DFT results

When Mo3SI4 in C2/m, no. 12 is calculated with r2SCAN, the formation energy is -0.54 eV per atom. When CsLi3Zn2Se4 in Imm2, no. 44 is calculated with r2SCAN, the formation energy is -1.21 eV per atom.